DFT results

Calculations on the (100) facet of Hg(OH)F (mercury hydroxyfluoride) (P212121) (terminated by a half layer of Hg, with H beneath, from the bulk band edges) with HSE06 yield an ionization potential of 7.43 eV.
With HSE06, we obtain for the (110) facet of BeZnSn2As4 (beryllium zinc tin arsenide) (I-42m) (terminated by a half layer of As, with 2 Sn beneath, from the bulk band edges) an ionization potential of 4.90 eV.
Calculations on the (11-20) facet of nowackiite (Cu6Zn3As4S12) (As-terminated, with S and ZnS beneath, from the bulk band edges) with r2SCAN yield an ionization potential of 5.04 eV.
Calculations on the (01-15) facet of Hf2Ru3Sb2 (hafnium ruthenium antimonide) (R3m) (Sb-terminated, with Ru beneath, from the bulk band edges) with r2SCAN yield an ionization potential of 4.12 eV.
With HSE06, we obtain for the (001) surface of MgSn2O3 (Pnma) (ending in Sn over O, from the bulk band edges) an ionization potential of 4.77 eV.
Calculations on the (100) facet of In4(P2S6)3 (P21/c) (terminated by 9 S, with 3 P beneath, from the bulk band edges) with HSE06 yield an ionization potential of 6.85 eV.
Calculations on the (010) facet of MgNiO3 (magnesium nickel oxide) (Pnma) (MgO-terminated, with O beneath, from the bulk band edges) with r2SCAN+U yield an ionization potential of 5.82 eV.
With r2SCAN+rVV10, we obtain for the (20-1) surface of Cu2In2Te3S (C2) (ending in Te over In, Te and In, from the bulk band edges) an ionization potential of 4.82 eV.
Calculations on the (110) facet of ZnBe3Se4 (zinc beryllium selenide) (P-43m) (Se-terminated, with 2 Be beneath, from the bulk band edges) with r2SCAN yield an ionization potential of 6.15 eV.
Calculations on the (100) facet of CsNdP4O12 (cesium neodymium tetraphosphate) (P21) (O-terminated, with O and P beneath, from the bulk band edges) with r2SCAN (remark: 4f levels left out) yield an ionization potential of 8.47 eV.
Calculations on the (010) facet of Ba2GeS4 (Pnma) (S-terminated, with Ba2GeS2 beneath, from the bulk band edges) with HSE06 yield an ionization potential of 6.28 eV.
With r2SCAN+rVV10, we obtain for the (10-1) facet of MoO2(NO3)2 (dioxomolybdenum(VI) nitrate) (P21/c) (terminated by a half layer of O, with N, 2 O, O, Mo, O, a half layer of O and 2 O beneath, from the bulk band edges) an ionization potential of 8.58 eV.